Computed values

## α-Al2O3 (0001) (hydroxylated, bridging OH: 15.3 nm⁻²), F atom (bonded to Br; accepting 2 H bonds from O; one of 3 alike) of intact adsorbed BrF3, coverage 0.73 per nm²
HSE06 ΔSCF on r2SCAN+rVV10 geometries results
remark: its lab check passed, but had no case like this; less sure, as electrons probably drifted into a level that the hole pulls down
core-level F 1s binding energy (from the vacuum level of the adsorbate-free surface, calibrated to one measured line): 689.14 eV